First-principles data

Crystal; System; Theory; Remark; Result
the reaction MoOCl4* → MoOCl3* + Cl* on Mo(321) precovered with 16.2 B per nm²; 1.11 nm² cell; harmonic transition-state theory on r2SCAN+rVV10//rev-vdW-DF2; "the same calculation in rev-vdW-DF2 missed its lab check on clean surfaces' barriers; the search may have missed a lower arrangement of the layer; may be too fast, as any rise to the separated fragments isn't counted"; log10 of the reactive sticking coefficient at 300 °C 0.0
reaction Rh(C2H4)2(Cp)* → Rh(C2H4)(Cp)* + C2H4* on Rh(111) precovered with 12.7 H per nm²; periodic surface cell of 1.57 square nanometres; harmonic transition-state theory on optB88-vdW//rev-vdW-DF2; "the same calculation in rev-vdW-DF2 missed its lab check on clean surfaces' barriers; any barrier to entering the layer is left out; only an estimate, as no saddle converged; may be too fast, as any rise to the separated fragments isn't counted"; base-10 logarithm of the reaction probability per incident gas molecule at 300 °C, if not blocked by the layer -2.5